Computed values

At the r2SCAN level, Nb5Mo3 [P4/mmm] (+2% biaxial strain in the (100) plane) shows a volume of 17.4 Å3/atom.
According to PBEsol, Ta5Pt [C2/m] (+0.75% biaxial strain in the (100) plane) has a volume of 17.3 Å3/atom.